Computed values

We ran LDA on Mg<sub>2</sub>PtGaO<sub>6</sub> [R3] and found that its enthalpy of formation is -2.01 eV/atom. When MnFeInGa [Pmmm] is calculated with LAK (remark: doubtful: it includes the strain energy of another functional's geometry), the enthalpy of formation is 0.10 eV/atom.